First-principles data

Ba3Pt2AuAs3 [R32]; DFT-PBEsol; bulk modulus B 69 GPa
NaK3S4O10 [#6]; MACE-MPA-0+D3(BJ) (machine-learned potential); average volume per atom 17 A^3/atom
Nb3TaC2N2 [#156]; DFT-PBEsol; softest optical mode frequency at q = 0 (negative if unstable) 100.7 1/cm; phonon-limited in-plane resistivity ρ_ab at 300 K 19.79 μΩ-cm; ρ_c (phonon-limited, 300 K) 54.03 μΩ-cm; electron-phonon coupling strength λ 0.431; 300 K electron mean free path 4.997 nm
Ag3Na2KSbP [#160]; HISS; average electron effective mass 0.27 mₑ
Zn2AuCaSi [#107]; DFT (LDA) (remark: without LO-TO splitting); highest-frequency Γ mode without LO–TO splitting 365 1/cm
VMgGe [#129]; HSEsol; D(E) averaged from about 0.2 eV below to about 0.2 eV above E_F 0.427 states/eV per atom; G_H 61.21 GPa; E_Hill 153.5 GPa; single-crystal elastic constant C11 164.1 GPa; single-crystal elastic constant C12 99.21 GPa; single-crystal elastic constant C13 47.16 GPa
ThAg2Rb2S4 [#12]; rev-vdW-DF2 (remark: doubtful: it includes the strain energy of another functional's geometry); formation energy from the elements -1.3 eV per atom
Li3Na3TePo2 [#44], uniaxial strain ε = +0.75% along [001]; hybrid DFT (HSE06); calculated minimum direct energy gap 2.499 eV
Al3InAs2Sb2 [#160]; DD-r2SCANH; calculated minimum direct energy gap 1.273 eV
VInO4 [#216]; rSCAN; calculated minimum direct energy gap 4.236 eV
CaMgSe2 [R-3m]; DFT-PBEsol; single-crystal elastic constant C13 36.13 GPa; single-crystal elastic constant C33 102.8 GPa; single-crystal elastic constant C44 39.22 GPa; Poisson's ratio (Voigt–Reuss–Hill average) 0.243; polycrystalline longitudinal elastic wave velocity v_l 5.108 km s⁻¹; polycrystalline transverse sound velocity 2.977 km s⁻¹
BiHgLiF6 [#143]; PET-OMat-S (machine-learned potential); average volume per atom 13 A^3/atom
Rh5Ta3 [#65], (001) in-plane biaxial strain of -0.8%; DFT (r2SCAN); first-shell Rh bond distance (max.) 2.861 angstrom; out-of-plane strain ε_⊥ for the (001) orientation 1.082 %
RhMn2Ge [#123]; PBEsol+DMFT; maximum dynamically screened moment of a d shell in the paramagnetic state 3.391 μB; largest instantaneous d-shell magnetic moment 3.584 μB
AgZn [#166], in the AuAg lattice; BEEF-vdW; D(E) averaged from about 0.2 eV below to about 0.2 eV above E_F 0.308 states/eV per atom; average band velocity magnitude at E_F 11.82 10⁵ m/s
r-BS; SG4 (remark: doubtful: it includes the strain energy of another functional's geometry); formation energy from the elements -0.4 eV per atom
Sc3LuN2O3 [#8]; SevenNet-l3i5 (machine-learned potential); polycrystalline transverse sound velocity 3.439 km s⁻¹; Debye temperature from elastic constants 484.6 K
AgAuSn8 [C222]; hybrid DFT (HSE06); calculated band gap E_g 0.0 eV
Y3SiC [#221], in the Sc3SiC lattice; DFT-PBEsol (remark: without LO-TO splitting); highest-frequency Γ mode without LO–TO splitting 621 1/cm
Ga2AlCo4Ge [#47]; DFT (r2SCAN); D(E) averaged from about 0.4 eV below to about 0.4 eV above E_F 0.416 states/eV per atom; degree of spin polarisation around E_F 26.29 %; highest Gamma-point phonon wavenumber of the calculated cell 356.0 1/cm; largest on-site spin moment 0.695 μB
Sc2SbBi [#194]; BEEF-vdW; D(E) averaged from about 0.2 eV below to about 0.2 eV above E_F 0.232 states/eV per atom
ZrGeSb [#129], uniaxial strain ε = +2% along [001]; SevenNet-l3i5 (machine-learned potential); average volume per atom 22 A^3/atom
Ba3MgN [Pm-3m]; r2SCAN+D3(BJ); average volume per atom 36 A^3/atom
MoK2O2S2 [#15]; HSE12s; average volume per atom 24 A^3/atom